ωB97M-V/SMD//B3LYP-D4 predicts that HO2⁻-mediated Si–H bond oxidation of the SiGe model cluster Si(GeH3)F2–H in aqueous solution (3 further explicit waters, etchant at 1 mol/L, multistep oxidation) (remark: this method missed its lab check; probably too high, as this functional overestimates saddles with a long O-O bond) has an activation free energy at 25 °C (largest rise from the reactants or any earlier minimum, on or off the pathway) of 79.2 kJ mol⁻¹ and a common logarithm of the transition-state theory (TST) rate per bond per second in 1 molar etchant at 25 °C of -1.1.
PBE0-D3(BJ)//ωB97X-D3(BJ) predicts that the gas-phase dissociative electron attachment e⁻ + Ge(OH)(iPr-amd) → Ge(OH) + iPr-amd⁻ (iPr-amd: N,N'-diisopropylacetamidinato) (remark: not checked against measurements) has a thermochemical threshold at 0 K of 1.90 eV.
r²SCAN+rVV10//rev-vdW-DF2 gives the HCN adsorbate on Ir(100) (remark: the same calculation in rev-vdW-DF2 missed its lab check) an adsorbate binding energy (negative = attractive) of -2.52 eV and a reaction energy to form it from the gases CH4, NH3 and H2 of 1.07 eV.
rev-vdW-DF2 predicts that the reaction MoHCp(CO)3* → MoH(cyclo[CCHCHCHCH])(CO)3* + H* on Mo(110) precovered with 11.4 H per nm² (1.75 nm² cell) (remark: this method missed its lab check on clean surfaces' barriers; the barrier may be far too high, as the path may not begin at the reactant's lowest pose; it binds differently on the clean surface) has an ETS(covered) − ETS(clean), both relative to the gas phase of 1.09 eV.
DD-PBE0 on HSE06 geometries predicts that a complex of carbon at the oxygen position and tantalum at the zirconium position in m-ZrO2 (charge 0, spin 1/2, on the O site with 4 Zr at a mean 2.21 Å, about C1 symmetry, nucleus: Zr with 6 O at 2.04 to 2.31 Å and 1 C at 2.25 Å, 2.25 Å from the atom with the most spin) (remark: not checked against measurements; this charge is never the stable one) has an e²qQ/h (⁹¹Zr) of -25.2 MHz.
r²SCAN ΔSCF on r²SCAN+rVV10 geometries gives an Al atom (in C2H5Al; bonded to C, and to 3 Pd of the surface) of reacted AlEt3 (split into C2H5Al (on Pd) and 2 × C2H5 (on Pd)) on bare Pd(111) (coverage 0.95 per nm²) (remark: not checked against measurements; other products may be lower) a core-level Al 2p3/2 binding-energy shift (relative to Al bonded to 3 C in gaseous AlEt3, after adding the adsorbate-free surface's work function) of -1.41 eV, an initial-state part of the Al 2p3/2 shift (relative to Al bonded to 3 C in gaseous AlEt3, after adding the adsorbate-free surface's work function) of 1.73 eV and a final-state (screening) part of the Al 2p3/2 shift (relative to Al bonded to 3 C in gaseous AlEt3, after adding the adsorbate-free surface's work function) of -3.14 eV.
r²SCAN gives tetragonal (P42/nmc) HfO2 with Se on 1.56% of the anion sites (stress-free, Hf32O63Se cell) (remark: the same calculation in r2SCAN+rVV10 missed its lab check; the tetragonal cell is distorted, and is tetragonal only on average) an energy relative to the polar o-phase (Pca2_1) of 60.1 meV per formula unit.
ωB97X-D3(BJ) gives the gas-phase reaction Ru(C2H5)Cp(CO)2 + SiF(OH)(OSiH3)2 → Ru(OSiF(OSiH3)2)Cp(CO)2 + C2H6 (second reactant: a molecular model of a silanol beside a fluoride; surface modeled: silica) an entropy of the singlet transition state for step 1 of 2 relative to the separated reactants at 298 K and 1 bar of -216.1 J/(mol K) and a zero-point vibrational energy (ZPVE) of the transition state relative to the separated reactants for singlet step 1 of 2 of -6.8 kJ mol⁻¹.
CCSD(T)//ωB97X-D3(BJ) gives the TaClBr3⁺ + Br + 2e⁻ channel in electron ionization of gaseous TaClBr4 (remark: not checked against measurements) a thermochemical threshold at 0 K of 9.76 eV.
r²SCAN on r²SCAN+rVV10 geometries predicts that a surface O atom (bonded to H and 2 Ti; 0.9 Å below the adsorbate-free surface's top heavy atom) beside the adsorbed product of the step OH* + MeSO3H → O3SMe* + H2O on (001)-oriented anatase TiO2 after surface hydroxylation (4.7 × 10¹⁴ terminal OH groups/cm²) (coverage 0.78 per nm²) (remark: the real surface's full reconstruction is left out; the product may have lower forms) has a Q_Bader of O (ground state) of -1.24 e and a QTAIM charge of O in the presence of the core hole, including the hole's charge of -0.87 e.
r²SCAN gives a substrate-free layer, 0.83 nm thick, parallel to the (110) plane of cubic OsSi (space group Pm-3m, no. 221) (4 atomic layers) (remark: not checked against measurements) a formation energy per atom relative to the parent bulk crystal at 0 K of 0.357 eV per atom and an energy relative to bulk, normalised to the nominal surface area (T = 0 K) of 1.87 J/m2.
ωB97M-V//ωB97X-D3(BJ) gives the gas-phase oxygen transfer Cu(acac) + N2O → CuO(acac) + N2 (acac: acetylacetonate) (remark: this method missed its lab check on activation energies; a far lower saddle may exist) a relative enthalpy of the triplet transition state for step 2 of 2 at 298 K (separated reactants = 0) of 76.7 kJ mol⁻¹.
PBEsol predicts that hexagonal SiC (space group P6_3mc, no. 186) (wurtzite structure, in tension along [0001], other stresses relaxed) (remark: the same calculation in r2SCAN missed its lab check) has a theoretical tensile strength, taken at the first true-stress peak of 48.2 GPa.
HSE06 (relaxed in HSE06) gives interstitial O in a non-crystalline In-Ga-Zn mixed oxide (In:Ga:Zn = 5:1:6 by moles of metal) (remark: a learned potential made the glass; not checked against measurements, and a related check on crystals missed) a σ[ε(0/-2)], site-to-site of 0.14 eV, a σ[ε(-1/-2)], site-to-site of 0.18 eV, a σ[ε(0/-2) − EV] over sites of 0.13 eV and a σ[ε(-1/-2) − EV] over sites of 0.17 eV.
r²SCAN+rVV10 gives a parallel-plate capacitor of wurtzite-type Al0.67Sc0.33N(0001) with both Pt(111) plates grounded (8 cation planes thick, ordered alloy with zigzag chains of the rarer cation, fcc Pt strained to fit the film, abrupt single-domain model, with Nb in place of the metal of the electrode's first plane at its top interface, polarized away from the top interface, planes counted from the interface that the polarization points away from) (remark: not checked against measurements; an electrode reconstructed) a local cation–anion polar displacement normal to the interface at cation plane 7 of 0.54 angstrom and a local cation–anion polar displacement normal to the interface at cation plane 8 of 0.60 angstrom.
r²SCAN+rVV10//rev-vdW-DF2 predicts that the reaction MoCl4* + SiCl3* → MoCl3* + SiCl4* on Mo/Si-terminated tetragonal MoSi2(110) (remark: this method puts whole depositions too far uphill) has a ΔE_rxn (species adsorbed separately) of 0.80 eV.
r²SCAN with semicore states gives a Zn atom (bonded to 4 O at 1.89 to 2.02 Å) in amorphous indium zinc oxide with an atomic In:Zn ratio of 2:1 (defect-free, quenched sample 3) (remark: such values missed their lab check; a learned potential made the glass) a C_Q(⁶⁷Zn) of 27.0 MHz.
r²SCAN predicts that a Zn atom (bonded to 4 O; 3.85 Å from the defect) at an O vacancy holding two H (charge +2; as one H on metal and a hydroxyl; the missing O was bonded to 2 Ga and 1 Zn; nearest metals Ga at 1.9 Å, Ga at 1.9 Å, Ga at 3.5 Å, Zn at 3.8 Å and Ga at 3.8 Å) in amorphous Ga-Zn oxide (Ga:Zn = 1:1) (remark: such values missed their lab check; a learned potential made the glass; includes a lasting rearrangement of the glass) has a C_Q(⁶⁷Zn) of 25.3 MHz and a quadrupole asymmetry parameter η of 0.59.
r²SCAN predicts that a Si dangling bond (backed by one Ge, one O and one Si) near the interface of HfO2/SiO2 on Si0.5Ge0.5(001) strained to Si (0.4 Å into the Si0.5Ge0.5 from interface 4, the lower (001) face of Si0.5Ge0.5 against SiO2, total charge +1, reaction: Si-H → bare Si + H in a nearby bond) (remark: one path at one site in one model; the same calculation in HSE06 missed its lab check) has a TS energy w.r.t. neutral passivated site + h⁺ at E_VBM(Si0.5Ge0.5) of 3.07 eV and a FS energy w.r.t. neutral passivated site + h⁺ at E_VBM(Si0.5Ge0.5) of 2.20 eV.
HSE06 on r²SCAN geometries predicts that a Zn atom (bonded to 4 O; 3.70 Å from the defect) at an O vacancy (charge +2; the missing O was bonded to 4 Zn; nearest metals Zn at 2.0 Å, Zn at 2.2 Å, Zn at 2.6 Å, Zn at 2.9 Å and Zn at 3.3 Å) in amorphous gallium zinc oxide with an atomic Ga:Zn ratio of 1:5 (remark: such values missed their lab check; a learned potential made the glass) has a C_Q(⁶⁷Zn) of -30.8 MHz.
PBEsol ΔSCF on r²SCAN geometries predicts that a complex of calcium at the gallium position and sulfur at the nitrogen position in GaN (charge 0, atom: Ca with 4 N at 2.19 to 2.56 Å and 1 S at 2.53 Å, part of the defect) (remark: such values missed their lab check, which had only other elements) has a Ca 2p XPS chemical shift vs. Ca on the Ga site (q = -1) of 0.27 eV.
r²SCAN on HSE06 geometries predicts that a complex of beryllium at the gallium position and a missing arsenic atom in GaAs (charge -1, spin 1/2, about Cs symmetry, nucleus: Ga with 3 As at 2.51 to 2.64 Å and 1 Ga at 2.85 Å, 3.55 Å from the atom with the most spin, mean of 2 alike) (remark: this charge is never the stable one; the isotropic part lacks core polarization; in a test radical the isotropic part was over 25% off the all-electron value) has a ⁶⁹Ga isotropic hyperfine coupling of 231 MHz and an axial hyperfine coupling constant b of ⁶⁹Ga (with A∥ = a + 2b) of 9.86 MHz.
r²SCAN predicts that He trapped at a vacancy of Al in AuAl2 (space group Fm-3m) (He next to 7 Al and 6 Au) (remark: not checked against measurements; a site further from the vacancy may bind it more) has a ZPE-uncorrected E_bind(He_i–vacancy) with attraction taken as positive of 0.03 eV and an Eb of interstitial He to the vacancy (with ZPE, Eb > 0 for attraction) of 0.04 eV.
r²SCAN on r²SCAN+rVV10 geometries predicts that a C atom (in C5HF6O2; bonded to H and 2 C) of reacted hexafluoroacetylacetone (enol) (split into C5HF6O2 (on Mg) and H (on O)) on clean MgO(100) (coverage 0.71 per nm²) (remark: other products may be lower; less sure, as electrons probably drifted into a level that the hole pulls down) has a QTAIM charge of C in the presence of the core hole, including the hole's charge of -1.25 e and a number of electrons gained by the adsorbate on core-hole formation from Bader analysis, which overestimates the charge transfer of 0.21.